Computed values

Ba2CaBr3Cl3 (P-62m) | r²SCAN+rVV10 | calculated density: 4.24 g/cm^3 | energy above the lowest-energy combination of other phases: 82 meV atom⁻¹ | cohesive energy Ec: 4.33 eV atom⁻¹